First-principles data

With RPBE, we obtain for Cl at a vacancy of Ti near Ti on Al's site in Al2Ti (Cmmm) (replacing one 4j Al atom, with the a axis shorter than b) (remark: not checked against measurements) a formation energy relative to that of off-center Cl on Al's site, at the 4j Al site of -0.05 eV.